Simulation summary

Within HSE06, ZnHgIn2F10 (P-1) (remark: doubtful: the cell and its end members may not have kept one structure) is found to have a mixing energy relative to ZnInF5 and HgInF5 in the C2/c structure of 10.03 meV per atom.